LuYLa₂O₆ (R3); HSE06 hybrid DFT; calculated VBM–CBM gap: 5.5 eV
YS₂ (C2/m), (010) surface, t_film = 4.3 Å; r2SCAN meta-GGA; calculated VBM–CBM gap: 2.4 eV
PdRuSc₂ (P4/mmm), (110) surface, t_film = 4.6 Å; v2-sregTM; calculated VBM–CBM gap: 0.0 eV
Pb₂GeBr₆ (P3̄1m); GW (G0W0@HSE06); calculated VBM–CBM gap: 3.5 eV
BiCa₄Te₂Br (I4/mmm); r2SCAN meta-GGA; calculated VBM–CBM gap: 1.4 eV
VPd2Au (R3m); HSE06 hybrid DFT; calculated VBM–CBM gap: 0.0 eV
LaPt2SnP (P4/nmm), (110) surface, 6.7 Å film; HSE06 hybrid DFT; calculated VBM–CBM gap: 0.0 eV
SrRu2Ge2 (Fddd); DFT-LDA; calculated VBM–CBM gap: 0.0 eV
LiLaO2 (P4/nmm); HSE06 hybrid DFT; calculated VBM–CBM gap: 2.6 eV
AcAt₃, (0001)-oriented film, ~12 Å thick, outermost At replaced by Br; sX-LDA; calculated VBM–CBM gap: 2.8 eV
TiTe₅ (Cmcm), atomically thin sheet, 2 layers thick; MGGAC; calculated VBM–CBM gap: 0.0 eV
BiSb3Se6 (P21/m), (100) surface, 11.4 Å film; MS1; calculated VBM–CBM gap: 0.7 eV
Pd₃Cs₂S₄ (Fmmm), (110) surface, t_film = 5.4 Å; HISS; calculated VBM–CBM gap: 1.2 eV
In₄GeS₃ (I4/mmm), (100) surface, t_film = 5.6 Å; DFT (PBEsol); calculated VBM–CBM gap: 0.0 eV
Zr6MnPb2 (P-62m); PBEsol+DMFT; calculated VBM–CBM gap: 0.0 eV
Nb2RuSi2 (P4/mbm), (100) surface, 12.1 Å film; HISS; calculated VBM–CBM gap: 0.0 eV
CuRb₂Cs₃Sb₂ (R3̄m); PBE0; calculated VBM–CBM gap: 2.1 eV
TlV₅ (Cmmm); r2SCAN meta-GGA; calculated VBM–CBM gap: 0.0 eV
As₂OS₂ (P1); HSE06+D3; calculated VBM–CBM gap: 2.0 eV
In₃Yb, (111)-oriented film, ca. 8 Å thick; DFT (PBEsol) (remark: 4f levels left out); calculated VBM–CBM gap: 0.0 eV
Zr3SSe5 (Cm); TPSSh; calculated VBM–CBM gap: 1.0 eV
beta-TeI (C2/m), sheet, 1 layer; rev-vdW-DF2; calculated VBM–CBM gap: 1.0 eV; vs measured: bulk TeI (β, C2/m): band gap 0.78 eV (single crystal, thermal gap from conductivity, electrical conductivity vs temperature)
Nb₂YB₆, (101̄0)-oriented film, thickness ≈ 14 Å, indexed as {11-20} in the underlying hexagonal cell, Cr substituted for the outermost Nb; HSE06 hybrid DFT; calculated VBM–CBM gap: 0.0 eV
NiPdF₆ (R3̄), (112̄0) surface, t_film = 12.3 Å; HSE06 hybrid DFT; calculated VBM–CBM gap: 2.7 eV
TaTi3Mo2Pt2 (I4mm); HSEsol; calculated VBM–CBM gap: 0.0 eV
Ga₅PtRh₄ (P4/mmm); HSE06 hybrid DFT; calculated VBM–CBM gap: 0.0 eV
BiNiO₄ (I4₁md); HSE06 hybrid DFT (remark: doubtful); calculated VBM–CBM gap: 1.0 eV
Ba₂PI (R3̄m); HSE06 hybrid DFT; calculated VBM–CBM gap: 2.0 eV
Bi₂BaO₄ (C2/m); HISS+SOC; calculated VBM–CBM gap: 4.1 eV
Ga₃AlMg₂Te₈ (C2); HSE06 hybrid DFT; calculated VBM–CBM gap: 2.3 eV
NiPt₂W (I4/mmm), (100) surface, t_film = 7.6 Å; DFT-LDA; calculated VBM–CBM gap: 0.0 eV
CdNa₆Ge₂ (C2/m); HSE06 hybrid DFT; calculated VBM–CBM gap: 0.0 eV